crystal	case	theory	remark	result
slab of Ge(110) whose top-layer atoms are each capped with one H	etch step (*Ge)(*GeH)2GeH + MeOH(g) → (*Ge)(*GeH)2Ge(OCH3) + H2(g) (MeOH replacing H), supercell cross-section 1.36 nm²	r2SCAN+rVV10	this method missed its lab check on barriers	barrier height ΔE‡ above the adsorbed pre-reaction complex 1.71 eV; energy of the transition state with respect to the infinitely separated reactants 1.48 eV; backward activation energy E$_a$,b (adsorbed products as reference) 1.67 eV; overall barrier height (greatest energy of any state above any preceding one, desorption steps included) 1.71 eV
P-doped amorphous SiO2 (PSG) with eight Si atoms for every P atom (simulation cell Si$_{32}$P$_4$O$_{74}$)	reaction P=O + NH3 → P(NH2)-OH of one molecule with one P=O bond, at an individual P=O group chosen for a low-lying transition state, bond distance 1.45 Å, target P bearing 4 O, the group's O linked to 1 P	rev-vdW-DF2 on r2SCAN+rVV10 geometries	barely checked against measurements; the glass is a bond-switching model; other bonds change too; probably about 0.2 eV too low, to judge by coupled cluster on molecules; includes the molecule's move from another atom, where it may react more easily	reaction barrier measured from the molecule's most stable state beside the bond 1.51 eV